Calculated properties

compound  system  method  remark  result
low-cristobalite SiO2(101) with 4.9 NH2 per square nanometre  etch step (*O)3Si(NH2) + H2O(g) → (*O)2Si(NH2)(OH) + *OH (H2O breaking the Si-O back bond), in-plane cell area of 1.63 nm²  HSE06-D3(BJ)//r2SCAN+rVV10 with a CCSD(T) cluster correction  r2SCAN+rVV10 missed its lab check on barriers; the surface is metastable, as it has a lower form  energy barrier from the adsorbed reactants to the transition state 1.88 eV; transition state energy E_TS referenced to the free reactants 1.42 eV; reverse activation barrier 1.38 eV
(2×1) Si(100) with one bromine atom chemisorbed on each atom of the surface dimers  etch step (*Si)2(*SiBr)SiBr + NH3(g) → (*Si)2(*SiBr)Si(NH2) + HBr(g) (NH3 replacing Br), in-plane cell area of 1.18 nm²  r2SCAN+rVV10  this method missed its lab check on barriers  energy barrier from the adsorbed reactants to the transition state 0.44 eV; transition state energy E_TS referenced to the free reactants 0.24 eV; reverse barrier from an intermediate 0.21 eV; largest forward energy span between any two states of the reaction profile, including desorption 0.59 eV
H-covered Ge(110)  reaction GaCl3(g) + H* → GaCl2* + HCl(g) (exchange with a surface group; the two bonds swap partners) at a surface Ge atom, surface supercell of 1.36 nm²  ωB97M-V//r2SCAN+rVV10  not checked against measurements  activation barrier from the adsorbed state 1.62 eV; relative energy of the transition state (zero = separated reactants) 0.98 eV; activation energy of the reverse reaction starting from the adsorbed products 1.13 eV; maximum uphill energy along the full pathway through desorption, from any state to any later one 1.62 eV